Calculated properties

Within r2SCAN+rVV10, monoclinic Cu2NiSnSe4 (C2, #5) is found to have a density of 5.88 g/cm³, an energy above competing phases of 34 meV/atom, a cohesive energy of 3.75 eV/atom and a states at Fermi level of 0.11 per eV per atom. orthorhombic Cu2GeSe2S (Imm2, #44) was studied in r2SCAN+rVV10, where its density equals 5.35 g/cm³, its energy above competing phases equals 32 meV/atom, its cohesive energy equals 3.77 eV/atom and its states at Fermi level equals 0.15 per eV per atom. Nb2V2O7F5 (P1) was studied in r2SCAN+rVV10, where its density equals 3.84 g/cm³ and its cohesive energy equals 5.93 eV/atom. monoclinic Ba2Mn2As2O (C2/m, #12) was studied in DFT-r2SCAN, where its density equals 5.65 g/cm³, its energy above competing phases equals -21 meV/atom and its cohesive energy equals 4.25 eV/atom.